DFT results

Crystal & Case & Theory & Remark & Decadic logarithm of the molecular desorption rate constant in s⁻¹ at 150 °C \\
\hline
OH-terminated amorphous SiO$_{2}$ (4.1 OH nm⁻²) & Mo(CO)6 adsorbed on a full inhibitor layer of octylphosphonic acid (bound by OctPO3H2 + OH* → PC8H18O3* + H2O; 4.1 per nm²), less one molecule per cell,, 1.45 nm² supercell & transition-state theory on rev-vdW-DF2//r2SCAN+rVV10 & not checked against measurements; one patch of a glass that a learned potential made; the reference layer relaxed to a lower form; the slab has a lower form; with estimated vibrations & 12.6 \\